Simulation summary

| compound | system | method | remark | shortest bond length Cl-Zn (to the surface) [Å] | longest bond length Cl-Zn (to the surface) [Å] | height above the adsorbate-free surface's top heavy atom [Å] |
|---|---|---|---|---|---|---|
| bare a-InGaZnO$_4$ | Cl atom (bonded to 2 Zn of the surface) of reacted HCl (split into Cl (on Zn) and H (on O)), 0.86 nm⁻² coverage | r2SCAN+rVV10 | one small patch, and a learned potential made the glass; other products may be lower | 2.31 | 2.40 | 0.3 |